Calculated properties

compound  symmetry  system  theory  remark  result
rhombohedral double perovskite lanthanum nickel manganese oxide  -  at T = 600 K  r2SCAN+U  -  phonon frequency at 50% of cumulative κ$_{lat}$ (grain size 100 nm) 119 cm⁻¹; phonon frequency at 90% of cumulative κ$_{lat}$ (grain size 100 nm) 430 cm⁻¹
orthorhombic Cu$_{2}$SnO$_{3}$  Imm2, #44  holes in the valence band  r2SCAN+SOC  The undoped crystal's own electrons and holes change the coefficient by 10 μV/K or more up to 10²¹ per cm³ at 300 K, up to 10²¹ at 600 K and up to 10²¹ at 900 K, and the second set's often at heavier doping and lower temperature too. Those values, of which some even have their sign reversed, hang on the overlap, and on giving electrons and holes the same relaxation time. r2SCAN can close a real gap. HSE06 gives these bands no gap  thermoelectric power (TEP) at room temperature with doping of 1e+18 per cubic centimetre -14 μV K⁻¹; thermoelectric power (TEP) at room temperature with doping of 1e+19 per cubic centimetre -13 μV K⁻¹; thermoelectric power (TEP) at room temperature with doping of 1e+20 per cubic centimetre -6 μV K⁻¹; thermoelectric power (TEP) at room temperature with doping of 1e+21 per cubic centimetre 48 μV K⁻¹
Ba2V2Te2O11  P21/m  -  r2SCAN  -  strongest IR peak position 593 cm⁻¹; integrated molar absorption coefficient of the strongest IR band 1734 km/mol; IR intensity summed over all modes 12950 km/mol; maximum polar-mode LO frequency ω$_{LO}$ 993 cm⁻¹
Hf3Ni4Sb4  I-42m  -  r2SCAN  -  static dielectric constant κ 21.0
triclinic ZnCr$_{2}$VO$_{6}$  P1, #1  -  r2SCAN+U and HSE06  -  highest electromechanical coupling k² in the thickness-shear mode 9.0 %; maximum effective transverse piezoelectric coefficient e$_{31}$,f 1.23 C/m2; largest energy harvesting figure of merit e$_{31}$,f²/ε 10.4 GPa
triclinic PtSi$_{3}$P$_{2}$  P1, #1  -  r2SCAN+SOC  The undoped crystal's own electrons and holes change the coefficient by 10 μV/K or more up to 10¹⁹ per cm³ at 900 K, and the second set's often at heavier doping and lower temperature too. Those values hang on the gap, and on giving electrons and holes the same relaxation time. r2SCAN usually makes a gap too narrow. HSE06 gives these bands a gap of 1.00 eV  undoped Seebeck coefficient α at 600 K (scattering rate ∝ DOS) -428 μV K⁻¹; undoped Seebeck coefficient α at 900 K (scattering rate ∝ DOS) -323 μV K⁻¹
Ag2HgSnTe2Se2  C2  -  r2SCAN+SOC  The undoped crystal's own electrons and holes change the coefficient by 10 μV/K or more up to 10¹⁹ per cm³ at 300 K, up to 10¹⁹ at 600 K and up to 10²⁰ at 900 K, and the second set's often at heavier doping and lower temperature too. Those values, of which some even have their sign reversed, hang on the gap, and on giving electrons and holes the same relaxation time. r2SCAN usually makes a gap too narrow. HSE06 gives these bands a gap of 0.32 eV  intrinsic carrier density at room temperature 7.4e+17 per cm³; intrinsic carrier density at 600 K 4.5e+18 per cm³; intrinsic carrier density at 900 K 1.5e+19 per cm³
cementite-type tricobalt carbide  -  at T = 300 K  r2SCAN  -  median free path ℓ of the phonons that carry heat 10 nm; thermal-conductivity-weighted median phonon group velocity 3.1 km s⁻¹; median τ of heat-carrying phonons 3.0 ps